Computed values

H-transfer step from adsorbed CH₂CHCH₂ to the Ru(0001) surface, CH₂CHCH₂* → CH₂CCH₂* + H*
functional: r2SCAN+rVV10//rev-vdW-DF2
remark: the same calculation in rev-vdW-DF2 missed its lab check
activation energy from the adsorbed reactant: 0.45 eV

InGaZnO₄ (amorphous), H atom (neighbours Zn at 1.75 Å (which has 4 O); nearest O at 2.52 and 2.56 Å) with the most spin in its sphere at interstitial H (charge 0; as H on metal; nearest metals Zn at 1.8 Å, Zn at 2.3 Å, In at 3.2 Å, Ga at 3.2 Å and In at 3.3 Å)
functional: r2SCAN meta-GGA
remark: a learned potential made the glass; the structure isn't a minimum in HSE06; this form is never the stable one in HSE06
integrated s spin density within the atom's PAW sphere: 0.268 electrons

amorphous SiO2 with 4.1 OH per nm², reaction O-SiPh(OMe)2* + H2O → O-SiPh(OH)(OMe)* + MeOH (co-reactant's ligand exchange; following O-H* + SiPh(OMe)3 → O-SiPh(OMe)2* + MeOH; the grafted Si is bonded to one O of the surface), 1.45 nm² cell
functional: rev-vdW-DF2//r2SCAN+rVV10
remark: not checked against measurements; one patch of a glass that a learned potential made
pre-reaction adsorption energy, negative when bound: -0.57 eV
reaction energy from separated reactants to separated products: 0.22 eV
E(separated products, best site found) − E(separated reactants): 0.08 eV
energy of the adsorbed products relative to the separated reactants, before desorption: -0.06 eV
desorption energy of the gas-phase product: 0.28 eV

amorphous HfO2 with 6.7 OH per nm², reaction O-[C3H9Si]* + Hf(NMe2)4 → O-Hf(NMe2)3* + [C3H9Si]NMe2 (Hf(NMe2)4 = tetrakis(dimethylamido)hafnium) at a full inhibitor layer of hexamethyldisilazane (bound by SiMe3(NHSiMe3) + H* → SiC3H9* + SiC3H11N; 2.5 per nm²), 1.19 nm² cell
functional: r2SCAN+rVV10
remark: not checked against measurements; one patch of a glass that a learned potential made; other bonds change too
final-state energy with products adsorbed, relative to reactants at infinite separation: -0.33 eV
reaction energy from the separated reactants to the separated products: -0.22 eV

Mo(110) with adsorbed cyclo-C(CCH)CHCHCHCH
functional: rev-vdW-DF2
remark: this method missed its lab check
reaction energy of formation from gaseous CH₄ and gaseous H₂: 5.11 eV